Formula; Symmetry; System; Functional; Remark; Result
hexagonal Co₇Ge₄; P6̄m2, No. 187; -; DFT-PBEsol; -; "mean density of states in a window of roughly ±0.4 eV centred on E_F 1.201 states/eV per atom; spin polarization near the Fermi level -26.40 %; largest local magnetic moment (spin contribution) 1.007 Bohr magnetons"
Ni7Ge2Si; I4/mmm; -; PET-OMat-S (machine-learned potential); -; "single-crystal elastic constant C44 97.91 GPa; Voigt-Reuss-Hill Poisson ratio ν_VRH 0.333; polycrystalline P-wave velocity 5.692 km s⁻¹; polycrystalline transverse sound velocity 2.847 km s⁻¹; Debye temperature (elastic) 411.2 K"
TiSnSe4; P-1; Hf substituting for Sn, 1 in 4; rVV10; -; substitutional energy -2.93 eV
monoclinic Bi₅Sn₂Sr₄(001) surface; P2/m, No. 10; film thickness 9.9 Å; DFT-r2SCAN; -; mean density of states in a window of roughly ±0.2 eV centred on E_F 0.579 states/eV per atom
hexagonal CaPd₆Y; P6̄m2, No. 187; Hᵢ (q = 0) defect, 24-atom supercell, elemental reference states; SOGGA; doubtful: it includes the strain energy of another functional's geometry; ΔE_f -0.92 eV
monoclinic BrClTh; P2₁/m, No. 11; nanosheet, 1 monolayer; HSE06+D3(BJ); -; theoretical E_gap 0.00 eV
monoclinic IMgSbSe₂(010) surface; C2/m, No. 12; film thickness 8.1 Å; DFT-PBEsol; -; γ_surf 0.35 J/m²
L12 AuCu₃; Pm3̄m, No. 221; Ga_Cu defect, 1 of 24 replaced; DFT-r2SCAN; -; "unit-cell edge length a 3.745 Å; average bond length at the dopant site (12 nearest neighbors) 2.667 Å; lattice volume change on a per-atom basis 0.637 %"
MgSr₅; -; (101̄0) thin film, thickness ≈ 12 Å, indexed as {11-20} in the underlying hexagonal cell, Cd substituted for the outermost Sr; DFT (LDA); -; workfunction 1.54 eV
cubic InMgScZn(110) surface; F4̄3m, No. 216; film thickness 7.2 Å; DFT-r2SCAN; -; "average distance from each atom to its closest neighbor 2.916 Å; film thickness (nucleus to nucleus) 5.413 Å; min. internuclear distance 2.857 Å"
hexagonal Ba₂Mg₆Si₃; P6̄2m, No. 189; -; DFT-PBEsol; -; formation energy from the elements -0.25 eV atom⁻¹
Nb4IrPd3Si4; Pm; -; DFT-HSE06; -; mean density of states in a window of roughly ±0.4 eV centred on E_F 0.370 states/eV per atom
orthorhombic Cd₂SeTe; Pmc2₁, No. 26; S_Se defect, 1 of 8 replaced; DFT-r2SCAN; -; "unit-cell edge length a 4.480 Å; unit cell dimension b 7.735 Å; c lattice constant 7.319 Å; average bond length at the dopant site (4 nearest neighbors) 2.577 Å; lattice volume change on a per-atom basis -0.769 %"
cubic Co₄RhTi; F4̄3m, No. 216; V_Rh (q = 0) defect, 24-atom supercell, elemental reference states; MACE-MPA-0 (machine-learned potential); -; ΔE_f 2.67 eV
tetragonal As₂Au₅Ba₂Sb; P4̄m2, No. 115; -; PET-OMat-S (machine-learned potential); -; incompressibility 58 GPa
monoclinic PdPtSi₂; P2₁/m, No. 11; V_Si (q = 0) defect (site 2 of 2), 32-atom supercell, elemental reference states; PET-OMAD-S (machine-learned potential); -; ΔE_f 1.17 eV